r²SCAN predicts that a neutral As vacancy (site 1 of 2) in B₅P₂As₂Sb (space group R3m, #160) (30 atoms per supercell, pure elements as reference) has a formation energy of 5.83 eV. r²SCAN gives a neutral O vacancy in NiScNO (space group Pmmm, #47) (32 atoms per supercell, pure elements as reference) a formation energy of 4.29 eV. PET-MAD-S 1.6 (machine-learned potential) predicts that a neutral Zr vacancy in GaPd₅Zr (space group P4/mmm, #123) (28 atoms per supercell, pure elements as reference) has a formation energy of 4.13 eV. PET-OMat-S+D3(BJ) (machine-learned potential) gives neutral interstitial H in RhSrKH₆ (space group F4̄3m, #216) (36 atoms per supercell, pure elements as reference) a formation energy of 1.15 eV.